The complex formed by Ta replacing Hf and Si replacing Hf in monoclinic HfO2 in P2_1/c (charge state 0, total spin 1/2, approximate point group C1) was studied in PBEsol on HSE06 geometries, where its total net spin on hafnium atoms equals 0.06 electrons, its total net spin on oxygen atoms equals 0.36 electrons, its total net spin on silicon atoms equals 0.55 electrons and its total net spin on tantalum atoms equals 0.02 electrons.
Within HSE06, the complex formed by Mg replacing Si and Hf replacing Si in β-Si3N4 (spin-1/2 center with charge -1, near-Cs symmetry) is found to have a total net spin on hafnium atoms of -0.01 electrons, a total net spin on magnesium atoms of 0.00 electrons, a total net spin on nitrogen atoms of 1.00 electrons and a total net spin on silicon atoms of 0.01 electrons.